First-principles data

Q: What does DD-RSH-CAM give for interstitial P in 2H-MoTe2 in P63/mmc (remark: a lower state may be missing; this method missed its lab check)?
A: The maximum stable charge state is 1 e and the lowest stable charge state q is 0.00 e.

Q: What does HSE give for a F_O center in Pb2ZrTiO6 in R3m, no. 160 (occupying the 9b position, with site-to-neighbor distances to 1 Ti and 1 Zr averaging 2.05 Å) (remark: a further charge may be stable; this method missed its lab check)?
A: The maximum stable charge state is 1 e and the lowest stable charge state q is 0.00 e.

Q: What does DD-RSH-CAM give for W on Zr's site in HfZrO4 in P-1 (an ordered alloy)?
A: The maximum stable charge state is 2 e.

Task: estimate the r²SCAN+rVV10 with HSE06 band edges result for a Zr_W center in 2H-WS2 in P6_3/mmc, no. 194 (remark: a further charge may be stable).
Answer: maximum stable charge state 0.00 e and lowest stable charge state q -2 e

Q: What does DD-RSH-CAM give for a P_Al center in AlAs?
A: The maximum stable charge state is 2 e and the lowest stable charge state q is -1 e.

Task: estimate the r²SCAN+rVV10 with HSE06 band edges result for a Sn_Te center in α-GeTe in R3m, no. 160 (remark: this method missed its lab check).
Answer: maximum stable charge state 0.00 e and lowest stable charge state q -2 e

Q: What does HSE give for a Zr_Ga center in GaP (remark: this method missed its lab check)?
A: The maximum stable charge state is 1 e and the lowest stable charge state q is -1 e.

Task: estimate the dielectric-dependent range-separated hybrid r²SCAN result for Nb on Mo's site beside N on S's site in free-standing monolayer 2H-MoS2.
Answer: highest stable charge state 1 e and minimum stable defect charge q_min -2 e

Task: estimate the r²SCAN with HSE06 band edges result for an As_i center in m-ZrO2 (remark: a lower state may be missing).
Answer: maximum stable charge state 5 e and lowest stable charge state q -3 e

Task: estimate the DD-RSH-CAM result for a Ti_i center in rhombohedral YOF (remark: a lower state may be missing; a further charge may be stable; this method missed its lab check).
Answer: maximum stable charge state 4 e and lowest stable charge state q 0.00 e

Q: What does DD-RSH-CAM give for a Mo_C center in 4H-SiC (at the 2b Wyckoff position with 4 Si nearest neighbours, average distance 1.88 Å)?
A: The maximum stable charge state is 3 e and the lowest stable charge state q is -1 e.

Task: estimate the HSE result for a Zn_Y center in YAl3N4 in Cm, no. 8 (alloy with ordered site occupancies) (remark: a further charge may be stable; not checked against measurements).
Answer: maximum stable charge state 1 e and lowest stable charge state q -1 e

Q: What does r²SCAN with HSE06 band edges give for Ge on Si's site in alpha-Si3N4 in P31c (on the 6c site with 4 N neighbours at a mean 1.74 Å)?
A: The maximum stable charge state is 0.00 e and the lowest stable charge state q is -2 e.

Q: What does DD-RSH-CAM give for interstitial Co in zinc-blende ZnSe in F-43m (remark: a lower state may be missing; a further charge may be stable; this method missed its lab check)?
A: The maximum stable charge state is 2 e and the lowest stable charge state q is 0.00 e.

Task: estimate the DD-RSH-CAM result for a Si_Se center in 2H-MoSe2 in P6_3/mmc, no. 194 (remark: a further charge may be stable).
Answer: maximum stable charge state 0.00 e

Task: estimate the r²SCAN+rVV10 with HSE06 band edges result for Cl on Te's site in trigonal Te in P3121 (remark: this method missed its lab check).
Answer: maximum stable charge state 1 e and lowest stable charge state q -1 e

Q: What does r²SCAN with HSE06 band edges give for a Ti_In center in ZnInGaO4 in R3m, no. 160 (remark: a further charge may be stable; this method missed its lab check)?
A: The maximum stable charge state is 1 e and the lowest stable charge state q is 0.00 e.

Task: estimate the HSE result for Cl on O's site in Zn2SnO4 in P4122 (on the 8d site with 3 Zn + 1 Sn neighbours at a mean 2.04 Å) (remark: a further charge may be stable; this method missed its lab check).
Answer: maximum stable charge state 1 e and lowest stable charge state q 0.00 e

Task: estimate the HSE result for interstitial B in ferroelectric LiTaO3 in R3c (remark: a lower state may be missing; this method missed its lab check).
Answer: maximum stable charge state 3 e and lowest stable charge state q -1 e

Q: What does HSE give for B on Ca's site in CaF2 in Fm-3m (remark: a further charge may be stable; this method missed its lab check)?
A: The maximum stable charge state is 1 e.

Task: estimate the r²SCAN with HSE06 band edges result for interstitial As in zinc-blende CdS in F-43m (remark: a lower state may be missing; the guest may have taken a host atom's site; a further charge may be stable).
Answer: maximum stable charge state 3 e and lowest stable charge state q -1 e

Q: What does HSE give for interstitial Zn in Si2ON2 in Cmc21 (remark: a lower state may be missing; this method missed its lab check)?
A: The maximum stable charge state is 2 e and the lowest stable charge state q is -2 e.

Task: estimate the HSE result for a Pd_Ga center in GaAs (remark: a charge may not be stable).
Answer: maximum stable charge state 1 e and lowest stable charge state q -2 e

Q: What does DD-RSH-CAM give for a C_i center in 2H-WSe2 in P6_3/mmc, no. 194 (remark: a lower state may be missing; this method missed its lab check)?
A: The maximum stable charge state is 0.00 e and the lowest stable charge state q is -2 e.

Q: What does r²SCAN+rVV10 with HSE06 band edges give for a Hf_Al center in AlSb (remark: this method missed its lab check)?
A: The maximum stable charge state is 1 e and the lowest stable charge state q is -1 e.

Task: estimate the DD-RSH-CAM result for a Mg_i center in anatase TiO2 (remark: a lower state may be missing; a further charge may be stable; this method missed its lab check).
Answer: maximum stable charge state 2 e and lowest stable charge state q 0.00 e

Task: estimate the r²SCAN with HSE06 band edges result for a P_Mg center in sellaite (MgF2).
Answer: maximum stable charge state 3 e and lowest stable charge state q -3 e

Q: What does r²SCAN with HSE06 band edges give for a W_Al center in alpha-AlF3 in R-3c, no. 167 (remark: the carriers may be the host's own; a charge may not be stable)?
A: The maximum stable charge state is 3 e.

Task: estimate the DD-RSH-CAM result for a H_N center in h-BN.
Answer: maximum stable charge state 2 e and lowest stable charge state q -1 e

Q: What does HSE give for a Ca_In center in InAs (remark: this method missed its lab check)?
A: The maximum stable charge state is 0.00 e and the lowest stable charge state q is -1 e.

Q: What does r²SCAN+rVV10 with HSE06 band edges give for a Zn_i center in ordered In0.75Al0.25As in P-43m, no. 215 (alloy with ordered site occupancies) (remark: a further charge may be stable; a lower state may be missing)?
A: The maximum stable charge state is 2 e and the lowest stable charge state q is 0.00 e.

Task: estimate the DD-RSH-CAM result for interstitial Si in YAG (Y3Al5O12) in Ia-3d (remark: a further charge may be stable; a lower state may be missing; this method missed its lab check).
Answer: maximum stable charge state 4 e and lowest stable charge state q 0.00 e